Calculated properties

r2SCAN with HSE06 band edges predicts that V_{O} in Dy₂OS₂ (space group P2₁/c) (remark: further charges may be stable) has a PL FWHM (300 K, electron capture, initial charge +2) of 0.45 eV.

HSE06 predicts that the (10-1) facet of MgSn₅Te₆ (space group C2/m) (top layer Te, then MgSn₅Te₄, from the bulk band edges) has an electron affinity χ of 3.67 eV.

r2SCAN with HSE06 band edges predicts that La on Ca's site in CaCu2S2 (space group P-3m1) (in the growth that favours it most) (remark: further charges may be stable) has a formation energy at the VBM for charge state +1 of -0.13 eV, a formation energy at the VBM for charge state -1 of 5.08 eV and a formation energy at the VBM for charge state -2 of 8.09 eV.

r2SCAN with HSE06 band edges gives O vacancy in Sr2InTaO6 (space group P21/c) (site 4e at 0.33 0.23 0.04, in the growth that favours it most) (remark: further charges may be stable) an energy of defect formation with the Fermi level at the gap centre of 1.35 eV.

HSE06 gives the (210) facet of Mn₃SiO₄F₂ (space group Pnma) (top layer Mn, then F (out of OF), O (out of OF) and MnSiO₂, from the bulk band edges) an electron affinity χ of 1.67 eV.

HSE06 gives O_{Cl} in Hg₂P₃Cl (space group C2/c) a trap level Et − Ev (-/+) of 1.31 eV and a trap depth Ec − Et (-/+) of 0.43 eV.

HSE06 gives F_{O} in Ba(OH)I (space group Pnma) a trap level Et − Ev (-/+) of 3.10 eV and a trap depth Ec − Et (-/+) of 2.17 eV.

r2SCAN+rVV10 gives neutral V_{O} in In(TeO₃)Cl (space group P2₁/c) (site 4e at 0.18 0.55 0.75, O-rich) an unrelaxed E_form of 3.75 eV and a change in net magnetic moment of 0.0 μB.

r2SCAN gives the (001) facet of DyRu₂SiC (space group Cmcm) (top layer Ru, then C) an electron work function of 4.58 eV.

r2SCAN+rVV10 predicts that Mn₃PSe₈ (space group R-3m) has an exfoliation energy normalised by in-plane area of 19.7 meV/Å^2, an exfoliation energy per atom of 71 meV per atom, an exfoliation energy from a more stable stacking of 20.7 meV/Å^2 and a depth of the monolayer valence band maximum below the vacuum level of 5.42 eV.

r2SCAN predicts that dilute N_{O} in Ti₆O (space group P-31c) (remark: with a chemical potential of -6.21 eV for the replaced atom) has a solution energy relative to the elemental solute of -4.34 eV.

r2SCAN predicts that the (001) facet of scheelite LuNbO₄ (top layer 2 O, then LuNb) has a surface energy σ of 1.04 J/m².